Simulation summary

With r²SCAN+rVV10, we obtain for Sc₂TeSe (space group R3̄m) an electronic density of states near the Fermi level (within about 0.4 eV) of 0.563 states/eV per atom.